Calculated properties

Within r2SCAN+rVV10, a free-standing (110) film of 6 cation layers cut from rutile (P42/mnm) SnO2 (2×1 cell, bare, doped with 2 In for Sn and 1 O vacancy per 43 Å² cell, dopants in the outermost cation layer) (remark: this method missed its lab check) is found to have an E(In at site) − E(In at mid-film), negative if favorable of -1.190 eV per In.
A pair made of fluorine incorporated on the oxygen sublattice and silicon incorporated on the hafnium sublattice in o-HfO₂ (space group Pca2₁) (charge 0, spin 1/2, on the O site with 3 Hf at a mean 2.10 Å, about C1 symmetry, nucleus: O with 3 Hf at 2.09 to 2.16 Å, 2.51 Å from the atom with the most spin) was studied in HSE06 hybrid DFT (remark: this charge is never the stable one; the electron may be partly the host's own), where its oxygen-17 hyperfine interaction tensor eigenvalue closest to zero equals -30.9 MHz, its ¹⁷O A-tensor eigenvalue of intermediate magnitude equals -31.0 MHz, its largest-magnitude principal value of the ¹⁷O hyperfine tensor equals -46.2 MHz and its core-polarization contribution to the ¹⁷O isotropic hyperfine coupling constant equals 3.40 MHz.
the dissociation of adsorbed HCOOH to adsorbed HCO and OH on the Mo(110) surface with (CH₃)₃CN preadsorbed at a coverage of 1.7 nm⁻² (slab area 1.75 × 10⁻¹⁴ cm² per cell) was studied in rev-vdW-DF2 (remark: this method missed its lab check on clean surfaces' barriers), where its Ea from the adsorbed reactant equals 0.27 eV and its reverse activation barrier from the separately adsorbed products equals 1.79 eV.
Within r2SCAN+rVV10//rev-vdW-DF2, the reaction Hf(CH3)2Cp2* + H* → Hf(CH3)2(Cp)* + CpH* on Hf/N-terminated HfN(100) (remark: the same calculation in rev-vdW-DF2 missed its lab check; an adsorbed state has a lower form, perhaps behind a barrier; the saddle is only one stage's, and another may be higher; a lower minimum lies just before the saddle; DFT didn't follow the whole path) is found to have a transition-state energy relative to the separately adsorbed reactants of 1.24 eV.
Within r2SCAN+rVV10, a C atom (in C2H5; bonded to 3 H and C) of the adsorbed product of the step ZnEt2 → ZnEt* + Et* on clean TiN(100) (surface coverage 0.86 nm⁻²) (remark: the product may have lower forms) is found to have a shortest C–H bond length of 1.09 Å, a length of the longest carbon–hydrogen bond of 1.10 Å, a bond distance R(C–C) of 1.52 Å and a Δz above the uppermost heavy atom of the adsorbate-free surface of 2.8 Å.
Within rev-vdW-DF2//r2SCAN+rVV10, the reaction H2O(g) → OH* + H* (dissociative adsorption) at two atoms of one trimer (bare As and bare As) on clean InAs(111)B(2×2) slab (slab model with a 1.92 nm² lateral cell) (remark: not checked against measurements) is found to have a pre-reaction adsorption energy, negative when bound of -0.22 eV and an energy of reaction, from isolated reactants to product of 0.46 eV.
A pair made of germanium incorporated on the silicon sublattice and germanium incorporated on the silicon sublattice in beta-Si₃N₄ (charge -1, spin 1/2, about C1 symmetry, nucleus: Si with 4 N at 1.70 to 1.75 Å, 3.15 Å from the atom with the most spin) was studied in HSE06 hybrid DFT (remark: this charge is never the stable one), where its net unpaired spin inside the atomic Voronoi polyhedron equals 0.007 electrons, its spin-up minus spin-down s occupation in the atom's PAW sphere equals 0.002 electrons, its p-orbital spin population in the atom's PAW sphere equals 0.002 electrons and its d-orbital spin population in the atom's PAW sphere equals 0.001 electrons.
Within rev-vdW-DF2, CH₃CH(CH₃)CH₃ on Al-terminated NiAl(100) (remark: this method missed its lab check on binding energies) is found to have an adsorption free energy in the harmonic approximation at 200 °C and 10 Pa of 0.70 eV, an adsorption free energy in the harmonic approximation at 300 °C and 10 Pa of 0.91 eV and an adsorption free energy in the harmonic approximation at 400 °C and 10 Pa of 1.12 eV.
A C atom (in C9H24HfN3; bonded to 3 H and C; one of 3 alike) of the adsorbed product of the step O-H* + Hf(NEtMe)4 → O-Hf(NEtMe)3* + HNEtMe on Al₂O₃(0001) (α phase, hydroxylated, terminal OH: 5.1 nm⁻², bridging OH: 5.1 nm⁻²) (surface coverage 0.73 nm⁻²) was studied in r2SCAN+rVV10 (remark: the product may have lower forms), where its d(C–H) equals 1.09 Å, its bond distance R(C–C) equals 1.52 Å and its Δz above the uppermost heavy atom of the adsorbate-free surface equals 3.7 Å.
Ir on La's site in hexagonal La2O3 (space group P-3m1) was studied in DD-RSH-CAM (remark: this charge state isn't settled), where its minimum Ir–O interatomic distance in charge state -1 equals 1.97 Å, its distance of the Ir atom from the lattice site, charge -1 equals 1.19 Å, its minimum Ir–O interatomic distance in charge state -2 equals 2.06 Å, its distance of the Ir atom from the lattice site, charge -2 equals 1.27 Å, its minimum Ir–O interatomic distance in charge state -4 equals 2.04 Å and its distance of the Ir atom from the lattice site, charge -4 equals 1.33 Å.
A surface O atom (bonded to H and Sn, and to In of the adsorbate; donating an H bond to O; 0.1 Å above the adsorbate-free surface's top heavy atom) beside the adsorbed product of the step O-InMe2* + H2O → O-InMe(OH)* + CH4 (earlier: InMe3 binds at O-H and loses Me as CH4) on hydroxylated SnO₂(110) surface of rutile carrying 4.7 terminal plus 4.7 bridging OH per nm² (surface coverage 0.78 nm⁻²) was studied in r2SCAN ΔSCF on r2SCAN+rVV10 geometries (remark: its lab check passed, but had no case like this; the product may have lower forms), where its binding energy Eb of the oxygen 1s level with respect to the vacuum level of the surface without adsorbates (calibrated to one measured line) equals 537.41 eV, its ΔBE(O 1s) vs. the substrate peak equals 1.40 eV, its initial-state contribution to the O 1s core-level shift relative to the substrate peak equals 0.47 eV and its final-state contribution to the O 1s core-level shift relative to the substrate peak equals 0.93 eV.
Within LAK on r2SCAN geometries, an In atom (bonded to 5 O; 3.78 Å from the defect) at an O vacancy holding one H (charge -1; as H on metal; the missing O was bonded to 4 In; nearest metals In at 1.7 Å, In at 2.4 Å, In at 2.4 Å, In at 2.8 Å and Zn at 3.4 Å) in amorphous indium zinc oxide with an atomic In:Zn ratio of 5:1 (remark: such values missed their lab check, which had only other elements; a learned potential made the glass; metals trap two of the electrons, and in HSE06 such forms are almost never as stable as charge +1) is found to have a ¹¹⁵In NQCC (C_Q) of -329 MHz.
Lanthanum diffusing by the vacancy mechanism in NbSi₂ (space group P6₂22) (substituting for Si, as a complex with a vacant Si site) was studied in r2SCAN meta-GGA (remark: this method missed its lab check), where its activation energy for diffusion with a frozen-in vacancy concentration equals -0.28 eV.
The reaction YCl3* → YCl3(g) at the added Y atom (originally bonded to 6 F) on YF₃(010) with one added YF₃ unit (periodic surface cell, 1.66 nm² in area) was studied in HSE06-D3(BJ)//r2SCAN+rVV10 (remark: not checked against measurements; a state may be metastable), where its desorption energy of the volatile etch product equals 2.95 eV.
the formation of SiCl₃ and HF from SiHCl₃ and a free F atom via gas-phase abstraction was studied in ωB97X-D3(BJ), where its S(products) − S(reactants) at 298 K and 1 bar equals 20.7 J/(mol K) and its ΔZPE_rxn equals 0.1 kJ mol⁻¹.
Within r2SCAN+rVV10//rev-vdW-DF2, decomposition of chemisorbed OH into hydrogen and oxygen adatoms on Rh(111) pre-covered with 9.9 oxygen atoms per nm² (slab area 1.01 × 10⁻¹⁴ cm² per cell) (remark: the same calculation in rev-vdW-DF2 missed its lab check on clean surfaces' barriers; the layer rearranges into a higher form than its reference, and a lower one may exist; the search may have missed a lower arrangement of the layer; the slab's lower magnetic state isn't used) is found to have a reverse activation barrier from the separately adsorbed products of 0.93 eV.
Within TASK on r2SCAN geometries, cubic SrTiO3 (Pm-3m) with Sb on 6.25% of the Ti sites (1.0×10²¹ cm⁻³) (periodic array of neutral dopants, at the undoped r2SCAN lattice, no spin-orbit coupling) (remark: not checked against measurements; forms that distort the whole host were lower) is found to have a Fermi level relative to the conduction band minimum in the rigid-band model of the undoped host with the same number of electrons of 0.137 eV and a rigid-band density of states at the Fermi level of the undoped host at the same electron concentration of 1.5e+22 per eV per cm³.
Arᵢ diffusion in rhombohedral LaAlO₃ (path: the lowest for long-range travel, charge 0) was studied in HSE06 hybrid DFT (remark: rough, as the host's stress is far from linear; a rival form or path lies close; not checked against measurements), where its lowest eigenvalue of the saddle-point elastic dipole tensor relative to the orientation-averaged ground state (positive for lattice expansion) equals -6.4 eV, its intermediate principal value of the saddle-point elastic dipole tensor relative to the orientation-averaged ground state (positive = expansive) equals 0.7 eV and its highest principal value of the activation elastic dipole tensor (saddle point minus orientation-averaged ground state, positive for expansion) equals 19.0 eV.
An ordered monolayer of the carboxylic acid C3H6O2 (R-COOH → RCOO* + H*, R = ethyl, H* on a surface anion) on bare wurtzite ZnO(10-10) (2.98 molecules per nm², 1 per cell) was studied in BEEF-vdW on rev-vdW-DF2 geometries (remark: this kind of calculation missed its lab check; such changes were mostly too negative), where its vacuum level shift ΔE_vac on coating, excluding band bending equals -1.04 eV.
Within HSE06 on r2SCAN+rVV10 geometries, a free-standing (011) film of 6 cation layers cut from polar orthorhombic (Pca21) ZrO2 (polar axis c, with 3 H2O taken up on each face and 1 × (H⁺ taken off on the positive face and H⁺ added on the negative face) per 38 Å² cell) (remark: not checked against measurements; the bare film is only metastable) is found to have a ΔE per cell for H₂O uptake by the bare film (ΔE < 0 is favorable) of -8.125 eV.
Within r2SCAN+rVV10, a surface O atom (bonded to H and Si, and to Ni of the adsorbate; donating an H bond to O; 0.3 Å below the adsorbate-free surface's top heavy atom) beside the adsorbed product of the step O-Ni(C5H5)* + HCOOH → O-Ni(O2CH)* + CpH (earlier: NiCp2 binds at O-H and loses Cp as CpH) on OH-terminated α-cristobalite SiO₂(101) bearing 4.9 single Si–OH groups per square nanometer (surface coverage 0.61 nm⁻²) (remark: the product may have lower forms) is found to have a d(O–H) of 0.98 Å, a d(O–Si) of 1.67 Å, a length of the O-Ni bond to the adsorbed species of 2.07 Å and a H···O hydrogen-bond length (as donor) of 2.08 Å.
an initially bare α-MoO₃(010) slab carrying 3.1 adsorbed HCl per nm² (periodic surface cell, 1.29 nm² in area) was studied in RPBE//r2SCAN+rVV10 (remark: a rebuilt layer, which a real surface needn't reach; the slab may be too thin), where its vacuum level shift relative to the unmodified surface, referenced to the electrostatic potential deep in the slab equals -1.08 eV.
the reaction Ru(CH₃CH(CH₂)CH₃)F₄* → Ru(CH₃C(CH₂)CH₃)F₄* + H* on Al/Ru-terminated RuAl(110) was studied in RPBE//rev-vdW-DF2, where its Ea from the adsorbed reactant equals 1.27 eV.
Within r2SCAN + transition-state theory with a kT/h prefactor, the •Ga≡As3 defect near the Al₂O₃/In₀.₅Ga₀.₅As(110) interface (1.2 Å into the In0.5Ga0.5As from interface 1, the upper (110) face of In0.5Ga0.5As against Al2O3, total charge 0, reaction: Ga-H → bare Ga + H in a nearby bond) (remark: one path at one site in one model; the bonds that change differ from those named; an end point may not be fully relaxed; not checked against measurements) is found to have a log10(kf/s⁻¹) with zero-point energy correction at 125 °C of -4.5 and a log10(kf/s⁻¹) with zero-point energy correction at 400 °C of 2.8.
Within r2SCAN meta-GGA, VAl₃ (space group I4/mmm) (tI8 D0₂₂, shear loading on (001) toward [010], all other stresses relaxed) (remark: this method missed its lab check; in r2SCAN an instability sets in before the peak) is found to have a theoretical shear strength at the first true-stress peak of 19.8 GPa and a theoretical strength as a fraction of the shear modulus (τth/μ) of 0.170.
Within r2SCAN+rVV10, the etch step (*Si)2(*SiCl)SiCl + ClF3(g) → (*Si)2SiClF + *SiCl(ClF2) (ClF3 breaking the Si-Si dimer bond) on Si(100)-(2×1), with one Cl on each dimer atom (1.18 nm² cell) is found to have a zero-point energy correction to the adsorption energy prior to reaction of 0.01 eV and a zero-point energy correction to the reaction energy relative to the separated reactants of 0.02 eV.
Within HSE06 hybrid DFT, a gallium vacancy near the interface of HfO₂ with the (0001) surface of GaN (6.1 Å inside GaN from its Ga-polar (0001) interface with HfO₂ (interface 1), bonded to 4 N) (remark: one site in one model; the defect moves or rebonds away from this site; this method missed its lab check; includes rebonding) is found to have a configuration coordinate displacement ΔQ for the +3/0 transition of 13.0 amu^½ Å.
Within PBEsol on rescaled r2SCAN geometries, a freestanding 0.68-nm-thick (112̄0)-oriented thin film of Ru (space group P6₃/mmc) (slab of 5 atomic layers, ordered N adlayer (5 atoms/nm²) on the top surface, 300 K, transport along [0001]) (remark: not checked against measurements; functionals differ widely on its moments) is found to have a ballistic conductance per unit width G/W of 8.56 G₀/nm, a ballistic conductance per unit area of 0.985 ×10¹⁵ S/m², a (G_bal/A)/(G_bal/A)_bulk of 0.582, a relative conductivity σ/σ_bulk (constant-τ approximation, same τ for both) of 0.224 and a fraction of the adsorbate-free film's ballistic conductance along the same lattice direction of 0.689.
Within LAK on r2SCAN geometries, a Zn atom (bonded to 4 O; 2.61 Å from the defect) at interstitial H (charge +1; as a hydroxyl; nearest metals In at 2.5 Å, Ga at 2.6 Å, Zn at 2.6 Å, In at 2.6 Å and In at 2.7 Å) in amorphous In-Ga-Zn oxide (In:Ga:Zn = 3:1:1) (remark: such values missed their lab check; a learned potential made the glass) is found to have a QCC C_Q for Zn-67 of 25.7 MHz.
Within rev-vdW-DF2, SiBr₂Cl* → SiBrCl* + Br* on Si-terminated HfSi(210) (b < c < a) is found to have a Si–Br distance in the transition state, breaking bond of 3.01 Å, a modulus of the imaginary harmonic frequency of the transition structure on a rigid slab of 73 1/cm, a transition-state net Bader charge of the adsorbate of -0.89 e and a ZPE correction to the forward barrier of -0.01 eV.
Mgᵢ diffusion in Mo₂N (space group I4₁/amd) was studied in optB86b-vdW on r2SCAN geometries (remark: not checked against measurements; the host's order may not be its lowest; the perfect host can distort, which makes this less sure; a lower path may be missing), where its activation energy for migration in three dimensions equals 0.59 eV and its solution energy at the highest saddle point, relative to bulk Mg equals 6.21 eV.
AlH(CH3) adsorbed on Al-terminated θ-CuAl2(001) precovered with 2.2 Me-amd per nm² (1.83 nm² cell, Me-amd: N,N'-dimethylacetamidinate) was studied in r2SCAN+rVV10//rev-vdW-DF2 (remark: the same calculation in rev-vdW-DF2 missed its lab check on clean surfaces; the layer has a lower arrangement that the search missed), where its formation energy from bulk Al and gaseous CH₄ equals -0.10 eV.